LAK on r2SCAN geometries gives an O atom (bonded to 3 Ga; 3.32 Å from the defect) at an O vacancy (charge 0; the missing O was bonded to 3 Ga; nearest metals Ga at 1.6 Å, Ga at 1.6 Å, Ga at 2.4 Å, Ga at 3.2 Å and Zn at 3.4 Å) in amorphous oxide with a metal composition of In:Ga:Zn = 1:2:1 (remark: such values missed their lab check; a learned potential made the glass) a quadrupole coupling C_Q of ¹⁷O of 5.64 MHz.
r2SCAN+rVV10//rev-vdW-DF2 gives the SiClN(CH3)2* → N(CH3)2* + SiCl* reaction on nickel-terminated δ-Ni2Si(100) (axes b < a < c) (remark: the same calculation in rev-vdW-DF2 missed its lab check) an activation barrier from the adsorbed reactant of 1.14 eV.
ωB97M-V//ωB97X-D3(BJ) predicts that the gas-phase dissociation c-C4F7 → c-C4F6 + F (parent molecule: heptafluorocyclobutyl radical) (remark: not checked against measurements) has a bond dissociation energy at 0 K of 2.29 eV.
HSE06 on r2SCAN geometries predicts that an In atom (bonded to 5 O; 2.80 Å from the defect) at an O vacancy holding one H (charge -1; as H on metal; the missing O was bonded to 2 In and 1 Ga; nearest metals Zn at 1.5 Å, In at 1.9 Å, Zn at 2.1 Å, Zn at 2.6 Å and Ga at 3.0 Å) in amorphous InGaZnO4 (cooled at 270 K/ps) (remark: such values missed their lab check, which had only other elements; a learned potential made the glass; metals trap two of the electrons, and in HSE06 such forms are almost never as stable as charge +1; includes a lasting rearrangement of the glass) has a quadrupole coupling C_Q of ¹¹⁵In of 197 MHz.